PdPtTa4S4Se8, sheet by PBEsol (remark: doubtful: it includes the strain energy of another functional's geometry) -> enthalpy of mixing from the two-dimensional end members PdTa2S2Se4 and PtTa2S2Se4 of the same structure type -0.485 meV per atom